Computed values

Crystal  Space group  System  Method  Vacuum work function [eV]
AuSnSb(001) surface  Pbca, No. 61  6.6 Å thick layer  DFT-PBEsol  4.53